Calculated properties

| Compound | Space group | Theory | Energy of formation [eV per atom] |
|---|---|---|---|
| K2CrSb2S6 | C2/m | r2SCAN+rVV10 | -0.82 |
| Y8CuAl3 | P63mc | r²SCAN | -0.29 |
| La6BiP2S3 | C2/m | r2SCAN+rVV10 | -2.04 |
| Hf4AlAs | I422 | r²SCAN | -0.68 |
| Y9In3C2 | P-3m1 | r²SCAN | -0.60 |
| K2MnGeSe4 | I-42m | r2SCAN+rVV10 | -1.00 |
| Ca3Cu2 | Cmc21 | r2SCAN+rVV10 | -0.07 |
| C15H17F2NO | P-1 | r2SCAN+rVV10 | -0.16 |